When P on Si's site with added H near the interface of HfO2/SiO2 on Si(001) (in the silicon, 3.1 Å away from interface 1 with SiO2, top (001) face) is calculated with HISS (remark: one site in one model; shallow levels aren't counted; the passivant doesn't stay bonded at the defect), the energetically favored charge state with EF at the VBM of silicon is 2 e and the stable charge state at the Si CBM is 0.00 e.